Calculated properties

trigonal Ba5Nb4O15 (P-3m1) | r2SCAN+rVV10 | bulk modulus 128 GPa
orthorhombic silicon monotelluride (Cmc21) | r2SCAN+D4 | formation energy -0.03 eV/atom
BaHfSi3O9 (P-6c2), (10-11) surface | r2SCAN | surface energy 1.55 J/m2
Rb2SiAs2 (Ibam), (010) surface | r2SCAN | surface energy 0.18 J/m2